Within HSE06, Zr substituting for Hf (next to 6 N) in Hf2VCN2 (P3m1) (1 in 8) (remark: doubtful: it includes the strain energy of another functional's geometry) is found to have a substitution energy E_sub of -0.1 eV.
Cu substituting for In in InTe (Fm-3m) (1 in 16) was studied in PBEsol (remark: doubtful), where its substitution energy E_sub equals 0.7 eV.
Within r2SCAN+D3(BJ), As on the S site (As_S) (site 5 of 6) in ZrNbSnS6 (P3m1) (1 in every 24 substituted) is found to have a substitution energy E_sub of 2.1 eV.
Gd on the La site (Gd_La) in La2AuIn8 (P4/mmm) (1 in every 8 substituted) was studied in MACE-MPA-0 (machine-learned potential), where its substitution energy E_sub equals 0.4 eV.
P on the S site (P_S) (next to 3 Pt) in Sn2Pt3S2Se8 (P3m1) (1 in every 6 substituted) was studied in r2SCAN (remark: doubtful: it includes the strain energy of another functional's geometry), where its substitution energy E_sub equals 0.4 eV.
Within r2SCAN, Li on the Cu site (Li_Cu) (site 2 of 3) in Ca2MgCu4Ga3 (C222) (1 in every 12 substituted) is found to have a substitution energy E_sub of 0.1 eV.
Sb on the Se site (Sb_Se) in Pb2SeTe (R3m) (1 in every 7 substituted) was studied in HSE06 (remark: doubtful: it includes the strain energy of another functional's geometry), where its substitution energy E_sub equals 1.9 eV.
Within r2SCAN+D3(BJ)-ATM, As on the Te site (As_Te) (site 2 of 3) in Cd4HgSe2Te3 (Cm) (1 in every 9 substituted) is found to have a substitution energy E_sub of 1.1 eV.
Within r2SCAN+SOC, Hg on the Ga site (Hg_Ga) (next to 1 Ga and 3 Ir) in Sc3IrGa3 (C2/m) (1 in every 18 substituted) (remark: doubtful: it includes the strain energy of another functional's geometry) is found to have a substitution energy E_sub of 1.1 eV.
Within r2SCAN, Pb on the Si site (Pb_Si) (next to 4 Si and 4 Zr) in zirconium disilicide (C2/c) (1 in every 20 substituted) is found to have a substitution energy E_sub of 1.4 eV.
Within AM05, Zn on the Mg site (Zn_Mg) (next to 3 Se and 1 Te) in Mg2Cd4Se5Te (P3m1) (1 in every 8 substituted) (remark: doubtful: it includes the strain energy of another functional's geometry) is found to have a substitution energy E_sub of 1.2 eV.
Mg on the Bi site (Mg_Bi) in Sc4ZrNi2Bi (Fmmm) (1 in every 4 substituted) was studied in r2SCAN+SOC (remark: doubtful: it includes the strain energy of another functional's geometry), where its substitution energy E_sub equals 2.2 eV.
S substituting for P (next to 3 Nb and 3 Ti) in TiNb3C2P2 (P3m1) (1 in 8) was studied in PBEsol, where its substitution energy E_sub equals -0.5 eV.
S on the O site (S_O) (site 4 of 5) in ScAlTiO5 (Cmc2_1) (1 in every 30 substituted) was studied in HSE06, where its substitution energy E_sub equals 3.8 eV.
Within SevenNet-l3i5 (machine-learned potential), Al on the Si site (Al_Si) (site 4 of 4) in Nb4IrPd3Si4 (Pm) (1 in every 8 substituted) is found to have a substitution energy E_sub of 0.6 eV.
Within vdW-DF-cx, Nb on the Ti site (Nb_Ti) in a sheet of TiPtSe4 (1 in every 6 substituted) (remark: doubtful: it includes the strain energy of another functional's geometry) is found to have a substitution energy E_sub of 1.3 eV.
Within HSE06, S on the O site (S_O) (3-fold site) in Zr3GeO8 (Fmm2) (1 in every 16 substituted) is found to have a substitution energy E_sub of 4.9 eV.
Ta substituting for Nb in CsNbCl6 (R-3m) (1 in 4) was studied in PBEsol, where its substitution energy E_sub equals -0.5 eV.
Within HSE06, Rh on the Co site (Rh_Co) in Sc3CoIn (P6_3/mmc) (1 in every 6 substituted) is found to have a substitution energy E_sub of -1.7 eV.
Sn on the Nb site (Sn_Nb) in Sc3NbO (R-3m) (1 in every 7 substituted) was studied in PBEsol, where its substitution energy E_sub equals -3.2 eV.
Within TM, Ir substituting for Ta in M'-YTaO4 (P2/c) (1 in 4) (remark: doubtful: it includes the strain energy of another functional's geometry) is found to have a substitution energy E_sub of 9.1 eV.
Within r2SCAN, Al on the Ti site (Al_Ti) in titanium disulfide (I4_1/amd) (1 in every 8 substituted) is found to have a substitution energy E_sub of 2.3 eV.
Sn on the Si site (Sn_Si) (site 3 of 3) in Pd4GeSi3 (Pm) (1 in every 12 substituted) was studied in HSE06 (remark: doubtful: it includes the strain energy of another functional's geometry), where its substitution energy E_sub equals 0.2 eV.
Si on the Sn site (Si_Sn) in Mg2Sn2GeO8 (C2/m) (1 in every 4 substituted) was studied in OFR2 (remark: doubtful: it includes the strain energy of another functional's geometry), where its substitution energy E_sub equals -3.1 eV.
Zn on the Pt site (Zn_Pt) in NbPtSi (Pnma) (1 in every 8 substituted) was studied in r2SCAN, where its substitution energy E_sub equals 1.4 eV.
Sn on the Ga site (Sn_Ga) in GaAl3N3P (Cm) (1 in every 4 substituted) was studied in r2SCAN (remark: doubtful), where its substitution energy E_sub equals 1.3 eV.
Within r2SCAN, I substituting for S (site 3 of 3) in Cu2ZnSnS4 (Pmn21) (1 in 16) is found to have a substitution energy E_sub of 1.4 eV.
Within PBEsol, Cu substituting for Pd (site 4 of 4) in TaPd3 (P21/m) (1 in 24) is found to have a substitution energy E_sub of 0.8 eV.
Within PET-OMat-S (machine-learned potential), Ga on the Ge site (Ga_Ge) in CaYAuGe (F-43m) (1 in every 8 substituted) is found to have a substitution energy E_sub of 0.3 eV.
Within rVV10, Fe on the Pt site (Fe_Pt) (site 2 of 2) in Hf2Pt2Se3Te5 (P1) (1 in every 4 substituted) is found to have a substitution energy E_sub of 0.9 eV.
S on the As site (S_As) in CuAl3As2Se2 (P-4m2) (1 in every 8 substituted) was studied in r2SCAN, where its substitution energy E_sub equals 0.6 eV.
Ru substituting for Nb (next to 2 Au and 12 Nb) in Nb3Au2 (I4/mmm) (1 in 15) was studied in r2SCAN+SOC, where its substitution energy E_sub equals 0.2 eV.